Q: What does BLYP give for GaZnPdIr$_{2}$FeTi$_{2}$ [I2$_{1}$2$_{1}$2$_{1}$]?
A: The net magnetization is 0.04 μB per atom.

Task: estimate the DFT (LDA) result for Zn$_{4}$CdMgS$_{2}$Se$_{4}$ [P1] (remark: doubtful: it includes the strain energy of another functional's geometry).
Answer: formation energy from the elements -0.78 eV atom⁻¹

Task: estimate the r2SCAN+rVV10 result for a $\mathrm{Bi_{Ta}}$ center in Pt$_{3}$Ta$_{2}$S$_{2}$Se$_{8}$ [P$\bar{1}$] (substituted fraction x = 1/4).
Answer: D(E) averaged from about 0.4 eV below to about 0.4 eV above E$_{F}$ 0.188 states/eV per atom

Task: estimate the PBEsol+U result for In substituting for Pd in BaLa2PdO5 [P4/mbm] (1 in 4).
Answer: net spin magnetic moment per cell 1 μB and largest atomic spin magnetic moment 0.595 μB

Q: What does MACE-MPA-0 (machine-learned potential) give for Fe substituting for Mo in A15 Mo3Pt [Pm-3n] (1 in 24)?
A: The energy of substitution is 0.24 eV.

Q: What does DFT-r2SCAN give for a $\mathrm{Se_{O}}$ center in BiZn$_{2}$SbO$_{6}$ [R$\bar{3}$] (substituted fraction x = 1/18)?
A: The unit-cell edge length a is 5.360 Å, the c-axis length is 16.95 Å, the mean dopant–neighbour distance over the 2 closest atoms is 2.590 Å and the relative change in mean atomic volume is 6.485 %.

Task: estimate the DFT-HSE06 result for TiIrGe [P-6m2].
Answer: D(E) averaged from about 0.4 eV below to about 0.4 eV above E$_{F}$ 0.500 states/eV per atom

Q: What does WC give for a $\mathrm{Ni_{Al}}$ center in rhombohedral perovskite LAO (25% Ni-doped) (remark: doubtful)?
A: The calculated maximum gap around the Fermi energy is 1.606 eV.
In the lab, undoped LaAlO3 (perovskite, R-3c) shows a band gap of 5.6 eV.